Computed values

- cubic Na4H3F (space group Pm-3m, cubic): DFT-PBEsol E_f -0.8 eV atom⁻¹
- cubic CoCu2 (space group Fm-3m, cubic), (110)-oriented surface, 3.9 Å thick layer: MACE-MPA-0 (machine-learned potential) surface energy 1.0 J/m2
- monoclinic ordered NbAs0.25P0.75 (space group C2, monoclinic), oxygen dopant on a phosphorus site (O_P) (site 2 of 2), dopant: O, 16.7%: DFT-PBEsol N(E) within ~0.4 eV of EF 0.342 states/eV per atom
- FeSi2 (space group Fm-3m), (111) surface, 15.6 Å film: DFT-PBE average nearest-neighbour interatomic distance 2.309 angstrom, film thickness t from the outermost nuclear positions 13.57 angstrom, min. internuclear distance 2.276 angstrom
- W (space group Im-3m), (111) surface, 5.5 Å film: DFT-PBEsol average nearest-neighbour interatomic distance 2.541 angstrom, film thickness t from the outermost nuclear positions 3.893 angstrom, min. internuclear distance 2.532 angstrom
- tetragonal ordered In0.8Al0.2P (space group I-4, tetragonal), (100)-oriented surface, 18.5 Å thick layer: DFT-PBE surface energy 0.9 J/m2
- cubic ordered BaZr0.5Ti0.5O3 (space group Fm-3m, cubic): PBE+U atomic volume 14 Å3/atom
- monoclinic ordered Zr0.25Ti0.75O2 (space group Cm, monoclinic), neutral oxygen vacancy defect (Vac_O) (site 5 of 8), calculated in a cell of 36 atoms: RPBE (remark: doubtful: the moment doesn't fit the electron count, so bands are partly filled on this k-mesh) total spin moment ms of the cell 0.667 μB, highest spin magnetic moment among all atomic sites 0.182 μB